Task: estimate the DFT (PBEsol) result for polar Pca2₁ HfO<sub>2</sub> containing Dy on 12.5% of cation sites together with compensating O-site vacancies on 3.12% of O sites (stress-free, one quasi-random Hf28Dy4O62 cell) (remark: not checked against measurements).
Answer: lattice constant a 5.243 Å, lattice constant b 5.058 Å and lattice constant c 5.107 Å

Q: What does DFT-LDA give for wurtzite-type AlN with calcium substituted on 16.7% and titanium on 16.7% of the cation sites (stress-free, one quasi-random Al32Ca8Ti8N48 cell) (remark: not checked against measurements)?
A: The lattice constant a is 3.229 Å and the lattice constant c is 5.041 Å.